Calculated properties

Calculations on a selenium-for-sulfur substitution (Se_S) (site 4 of 5) in trigonal Hf2TaS5Te (P3m1, no. 156) (1 of 20 replaced) with rVV10 yield a density of states within about 0.4 eV of the Fermi level of 0.362 states/eV per atom. Calculations on a neutral Sb vacancy in BaAu2SnSb (I-4m2) (25-atom cell) with r2SCAN yield a density of states within about 0.4 eV of the Fermi level of 0.442 states/eV per atom. Calculations on neutral nickel on the antimony site (Ni_Sb) (4-fold site) in tetragonal La2PdNi4Sb3 (P-4m2, no. 115) (30-atom supercell) with TASK yield a density of states within about 0.4 eV of the Fermi level of 0.739 states/eV per atom. With r2SCAN+rVV10, we obtain for Mo2CoNi (I4/mmm) a density of states within about 0.4 eV of the Fermi level of 0.703 states/eV per atom, a spin polarisation near the Fermi level of 24.41 % and a largest spin moment on one atom of 1.317 μB.